Simulation summary

hydroxylated monoclinic HfO2(001), with 7.6 bridging OH per nm², band of the bend of OH bonded to two Hf (the 3rd highest in wavenumber of 3 such; 2 modes per cell) at the reacting site after the step O-H* + SiMe3(NMe2) → O-SiMe3* + HNMe2, 1.1 nm² cell | PBEsol (remark: such values missed their lab check in r2SCAN+rVV10; the product may have lower forms) | intensity-weighted average harmonic wavenumber 779 1/cm
hydrogenated amorphous carbon (a-C:H) with 36% H (modelled as C96H54), one Ar atom, at one cell's lowest site, centred 2.64 Å from the nearest atom of the undisturbed glass, closest contact Ar to H 2.68 Å | r²SCAN on r²SCAN+rVV10 geometries (remark: not checked against measurements; the glass is a bond-switching model) | E(host + dissolved gas) − E(host) − E(free gas) -0.04 eV
COOH on MeCp-covered Ir(111) (MeCp coverage 1.9 nm⁻²), surface cell area 1.61 nm² | optB88-vdW//rev-vdW-DF2 (remark: the same calculation in rev-vdW-DF2 missed its lab check on clean surfaces; the clean surface's cell may differ in width) | adsorption energy penalty vs. the clean surface (positive = weaker binding) -0.09 eV
CH3NCCH2 adsorbed on Ru/Si-terminated CsCl-type RuSi(110) | optB88-vdW//rev-vdW-DF2 (remark: the same calculation in rev-vdW-DF2 missed its lab check on binding energies) | G_ads (harmonic), 10 Pa, 200 °C -0.29 eV | G_ads (harmonic), 10 Pa, 300 °C 0.01 eV | G_ads (harmonic), 10 Pa, 400 °C 0.31 eV